Crystal  Space group  Theory  Mass density [g/cm³]  Energy relative to competing phases [meV per atom]  Cohesive energy (E_coh) [eV/atom]  N(EF) [per eV per atom]  experiment
TaAl3 (tantalum trialuminide)  C2/m  r2SCAN meta-GGA  6.49  350  4.70  0.53  TaAl3 (DO22, I4/mmm): cohesive energy 4.79 eV per atom (derived from heat of formation); TaAl3 (I4/mmm): density 7.02 g/cm³ (298 K)